Simulation summary

compound; case; functional; remark; shortest Al–Ru bond [angstrom]; largest bond length d(Al–Ru) [angstrom]; Al–Al bond length [angstrom]; Al–Hf bond length to the adsorbate [angstrom]
bare RuAl (110) substrate; "surface Al atom (bonded to 6 Ru and 2 Al, and to Hf of the adsorbate; 0.3 Å below the adsorbate-free surface's top heavy atom) beside intact adsorbed HfCl4, adsorbed at an areal density of 1.00/nm²"; r2SCAN+rVV10; at best metastable, as a reacted form is lower; 2.38; 2.59; 2.72; 2.57